Computed values

Sc2RuPt (Fm-3m); LAK; density of states within about 0.2 eV of the Fermi level 0.241 states/eV per atom; mean Fermi velocity 5.281 10⁵ m/s
La2Mg2PSb2 (I4/mmm); LDA; density of states within about 0.2 eV of the Fermi level 0.349 states/eV per atom
In2Te3 (P3m1); LDA; density of states within about 0.2 eV of the Fermi level 0.387 states/eV per atom
CrB2 (R-3m), +2.4% biaxial strain in the (10-10) plane, other dimensions held; LAK; density of states within about 0.2 eV of the Fermi level 0.375 states/eV per atom
MoN4Ta2W (P3m1), at 8 GPa; TPSS; density of states within about 0.2 eV of the Fermi level 0.295 states/eV per atom
AlNi4Pt3 (Pmm2); AM05; density of states within about 0.2 eV of the Fermi level 1.323 states/eV per atom; spin polarisation near the Fermi level -59.28 %; largest spin moment on one atom 0.703 μB
SnTe2 (P6_3mc), +3% uniaxial strain along [0001]; rMS-RPBEl; density of states within about 0.2 eV of the Fermi level 0.446 states/eV per atom
Au3Sn (Fm-3m); SCAN; density of states within about 0.2 eV of the Fermi level 0.214 states/eV per atom
YPt3B2 (P6/mmm), on the lattice of YRu3B2; r²SCAN; density of states within about 0.2 eV of the Fermi level 0.577 states/eV per atom
MnFe6 (C2/m), +1% uniaxial strain along [010]; GGA-PBEsol (remark: not the ground state; doubtful); density of states within about 0.2 eV of the Fermi level 1.567 states/eV per atom; spin polarisation near the Fermi level -3.95 %; largest spin moment on one atom 0.785 μB; energy relative to the unstrained cell 1.438 meV/atom; uniaxial stress, positive in tension 4.425 GPa
NbW (Cmme); GGA-PBEsol; density of states within about 0.2 eV of the Fermi level 0.625 states/eV per atom; mean Fermi velocity 6.206 10⁵ m/s
MnNi4Pt3 (P4/mmm); HSE (remark: not the ground state); density of states within about 0.2 eV of the Fermi level 0.370 states/eV per atom; spin polarisation near the Fermi level -41.65 %; largest spin moment on one atom 3.920 μB